Computed values

According to r2SCAN+rVV10, Si–C–H glass (22 at.% Si, 64 at.% C and 14 at.% H, density 2.324 g/cm³) (remark: a learned potential made the glass) has a Young's modulus of 181 GPa, a mean coordination number of 3.49, an average bond distance of 1.715 angstrom, an E_form of 0.358 eV atom⁻¹ and a calculated pressure of 2.4 GPa. At the DFT (r2SCAN) level, Hf0.67Ti0.23Al0.1O1.95 glass (remark: a learned potential made the glass) shows a low-frequency dielectric constant of 19.9. According to DFT (r2SCAN), amorphous Sn67Ge18Zn9Al6 oxide (remark: a learned potential made the glass) has a low-frequency dielectric constant of 13.9. At the DFT (r2SCAN) level, amorphous Al50Ta36Si14 oxide (remark: a learned potential made the glass) shows a theoretical E_g (with band tails) of 4.03 eV. According to r2SCAN+rVV10, S47Sb40Se13 glass (remark: a learned potential made the glass) has a density (d) of 4.315 g/cm3, a Young's modulus of 17.7 GPa, a mean coordination number of 2.48, an average bond distance of 2.526 angstrom and an E_form of -0.212 eV atom⁻¹. At the r2SCAN+rVV10 level, Si0.65B0.35O1.825 glass (remark: a learned potential made the glass) shows a density (d) of 2.078 g/cm3, a Young's modulus of 44.0 GPa, an average cation CN of 3.65, an average bond distance of 1.546 angstrom and an E_form of -2.83 eV atom⁻¹. At the r2SCAN with HSE06's shift level, amorphous In93Si7 oxide (remark: a learned potential made the glass) shows an index of refraction at 633 nm of 2.099. According to r2SCAN+rVV10, amorphous Al39Si33Hf28 oxide (remark: a learned potential made the glass) has a density (d) of 4.731 g/cm3, a Young's modulus of 125 GPa, an average cation CN of 4.85, an average bond distance of 1.869 angstrom and an E_form of -3.24 eV atom⁻¹. According to r2SCAN with HSE06's shift, Al0.82Sr0.13Zr0.05O1.46 glass (remark: a learned potential made the glass) has a theoretical Tauc gap of 5.60 eV and an index of refraction at 633 nm of 1.696. At the r2SCAN+rVV10 level, HfYSiZrOxNy glass (Hf:Y:Si:Zr = 33:25:24:18, O:N = 51:49) (remark: a learned potential made the glass) shows a density (d) of 6.443 g/cm3, a Young's modulus of 135 GPa, an average cation CN of 5.47, an average bond distance of 2.124 angstrom and an E_form of -2.56 eV atom⁻¹. According to r2SCAN+rVV10, amorphous Si90N10 at 2.263 g/cm³ (remark: a learned potential made the glass) has a Young's modulus of 118 GPa, an average bond distance of 2.287 angstrom, an E_form of 0.0992 eV atom⁻¹ and a calculated pressure of -2.8 GPa. At the r2SCAN with HSE06's shift level, amorphous Si89Ca11 oxynitride with 33% N (remark: a learned potential made the glass) shows a theoretical Tauc gap of 5.45 eV and an index of refraction at 633 nm of 1.700. According to r2SCAN+rVV10, As24Ge5Sb22Se49 glass (remark: a learned potential made the glass) has a density (d) of 4.919 g/cm3, a Young's modulus of 19.1 GPa, a mean coordination number of 2.62, an average bond distance of 2.548 angstrom and an E_form of -0.0965 eV atom⁻¹. According to r2SCAN+rVV10, As5S85Se10 glass (remark: a learned potential made the glass) has a density (d) of 2.318 g/cm3, a Young's modulus of 9.69 GPa, a mean coordination number of 2.05, an average bond distance of 2.118 angstrom and an E_form of 0.0708 eV atom⁻¹. At the r2SCAN+rVV10 level, Si–C–H glass (35 at.% Si, 42 at.% C and 23 at.% H, density 2.383 g/cm³) (remark: a learned potential made the glass) shows a Young's modulus of 197 GPa, an average bond distance of 1.892 angstrom, an E_form of 0.0745 eV atom⁻¹ and a calculated pressure of -4.2 GPa. According to DFT (r2SCAN), amorphous Hf50Si40Nb10 oxide (remark: a learned potential made the glass) has a low-frequency dielectric constant of 11.1. At the r2SCAN with HSE06's shift level, Al0.64Hf0.36O1.68 glass (remark: a learned potential made the glass) shows a theoretical Tauc gap of 5.91 eV and an index of refraction at 633 nm of 1.853. At the r2SCAN+rVV10 level, amorphous Sn79Al13Ge8 oxide (remark: a learned potential made the glass) shows a density (d) of 6.135 g/cm3, a Young's modulus of 131 GPa, an average cation CN of 5.71, an average bond distance of 2.028 angstrom and an E_form of -1.88 eV atom⁻¹. According to DFT (r2SCAN), amorphous Si56Ca32Ba12 oxynitride with 46% N (remark: a learned potential made the glass) has a low-frequency dielectric constant of 10.9. According to DFT (r2SCAN), amorphous W74Cu26 (remark: a learned potential made the glass) has a density (d) of 16.65 g/cm3, a mean coordination number of 12.5, an average bond distance of 2.791 angstrom and an E_form of 0.451 eV atom⁻¹. According to r2SCAN with HSE06's shift, Si0.92Al0.08O1.96 glass (remark: a learned potential made the glass) has a theoretical Tauc gap of 7.59 eV and an index of refraction at 633 nm of 1.466. At the r2SCAN with HSE06's shift level, amorphous Sb32Ge9Se59 (remark: a learned potential made the glass) shows an index of refraction at 1550 nm of 3.153. At the r2SCAN+rVV10 level, amorphous Hf54Ta25Al14Si7 oxide (remark: a learned potential made the glass) shows a density (d) of 7.826 g/cm3, a Young's modulus of 124 GPa, an average cation CN of 5.76, an average bond distance of 2.016 angstrom and an E_form of -3.40 eV atom⁻¹. According to r2SCAN+rVV10, Sn0.77Zn0.23O1.77 glass (remark: a learned potential made the glass) has a density (d) of 6.410 g/cm3, a Young's modulus of 121 GPa, an average cation CN of 5.56, an average bond distance of 2.058 angstrom and an E_form of -1.71 eV atom⁻¹.